Calculations on Sb at the As position in strontium indium aluminum arsenide SrInAl2As (P3m1, no. 156) (1/6 substitution) with rev-vdW-DF2 yield a substitution energy of 0.43 eV.

Calculations on Te at the Br position in rock salt NaBr (Fm-3m, no. 225) (1/16 substitution) with PET-OMat-S (machine-learned potential) yield a substitution energy of 3.00 eV.

Calculations on P at the Se position (site 2 of 7) in TiPt3SSe7 (Pm, no. 6) (1/14 substitution) with r2SCAN+D3(BJ) yield a substitution energy of 0.62 eV.

With PBE, we obtain for Al at the Si position in Cu2HgSiSe4 (I-4, no. 82) (1/4 substitution) a substitution energy of -1.02 eV.

With r2SCAN, we obtain for Bi at the Ge position in ZrGeO4 (P4/nbm, no. 125) (1/4 substitution) a substitution energy of 3.92 eV.

With r2SCAN+rVV10, we obtain for Hg at the In position in a sheet of ordered In0.5Ga0.5Se (1/8 substitution) (remark: doubtful: it includes the strain energy of another functional's geometry) a substitution energy of 1.47 eV.

With PBE, we obtain for Sn substituting for Al in ZnAl2O4 (I41/amd) (1 in 8) (remark: doubtful) a substitution energy of 6.22 eV.

With r2SCAN, we obtain for Bi at the Sn position in ordered SnSe0.5Te0.5 (R-3m, no. 166) (1/14 substitution) (remark: doubtful: it includes the strain energy of another functional's geometry) a substitution energy of 0.79 eV.